Computed values

HSE06, on the structure from r²SCAN+U run on Zn2CoV2O8 in Cmce, No. 64 finished: ε_inf = 4.38